Calculated properties

compound & space group & case & method & remark & surface energy [J/m²] \\
\hline
La27Pt17Cu & P1 & (11-1) surface & r²SCAN & - & 0.82 \\
Y$_3$Pd$_2$Ag$_3$ & No. 189 & (11-21) surface plane & r2SCAN+rVV10 & - & 1.25 \\
HfNbC & No. 31 & (021) surface plane & r²SCAN & - & 2.41 \\
Sc$_5$W$_2$C$_7$ & No. 65 & (100) surface plane & r2SCAN+rVV10 & - & 2.30 \\
PaZr$_2$ & No. 63 & (001) surface plane & r2SCAN+rVV10 & - & 1.87 \\
CaTi$_2$F$_{10}$ & No. 12 & (001) surface plane & r²SCAN & may be polar & 0.56 \\
BiMg$_2$O$_2$(PO$_4$) & No. 63 & (201) surface plane & r2SCAN+rVV10 & - & 1.16 \\
Zn$_4$TeS$_3$ & No. 215 & (110) surface plane & r²SCAN & - & 0.39 \\
Zr6O & P-31m & (11-22) surface & r²SCAN & - & 1.92 \\
D019 Zr$_3$Al & - & (30-31) surface plane & r²SCAN & - & 1.83 \\
Ti$_3$SnC & No. 63 & (021) surface plane & r²SCAN & - & 2.02 \\
cubic SrFeO$_3$ & - & (210) surface plane & r²SCAN & - & 1.22 \\